| Crystal | Space group | Method | Enthalpy of formation [eV atom⁻¹] |
|---|---|---|---|
| Sn₃P₄ | R3̄m, #166 | r2SCAN+rVV10 | 0.03 |
| CaLaAuGa | F4̄3m, #216 | DFT-r2SCAN | -0.71 |